First-principles data

NbW3 (Immm), at 8 GPa by PET-OMAD-S (machine-learned potential) => volume 16 Å³/atom
trigonal KNaZn2Sb2 (P-3m1) by LDA => volume 26 Å³/atom
tetragonal Y2Ni3P4 (P-4m2) by LDA => volume 14 Å³/atom
MoW3O12 (Pm), +1.6% biaxial strain in the (001) plane by optB86b-vdW => volume 14 Å³/atom
rhombohedral Li4SrSb2 (R-3m) by r²SCAN => volume 23 Å³/atom
monoclinic Cd2Si2PSbAs2 (C2), uniaxially strained by -1% along [010] by r²SCAN => volume 25 Å³/atom
tetragonal BeMgSnSiP4 (I-4) by r²SCAN => volume 21 Å³/atom
tetragonal Nb2Co (I4/mcm) by AM05 => volume 15 Å³/atom
Nb3VSe2 (P4mm) by HSE06+D3(BJ) => volume 17 Å³/atom
tetragonal Rb2ScCl5 (P4/mmm) by WC => volume 32 Å³/atom
A15 vanadium-gallium by HSE12s => volume 13 Å³/atom
orthorhombic Cu2HgSnS2Se2 (Fmm2) by HSE => volume 23 Å³/atom
V2Mn (I4/mmm) by mBEEF => volume 12 Å³/atom
tetragonal Ba5La (P4/mmm) by r²SCAN => volume 59 Å³/atom
rhombohedral Mg2Cd2HgTe5 (R3m), under biaxial strain of -1.2% in the (0001) plane by HSE => volume 34 Å³/atom
orthorhombic Ca2SnTe3 (Immm), uniaxially strained by -1% along [010] by GGA-PBEsol => volume 31 Å³/atom